DFT results

At the r²SCAN level, rhombohedral Ba$_2$PdPt$_3$ (R$\bar{3}$m) shows a C$_{abs}$/V of a small sphere in water (400–700 nm) of 17 μm²/μm³ and a C$_{abs}$/V of a small sphere in water (700–1350 nm) of 3.6 μm²/μm³.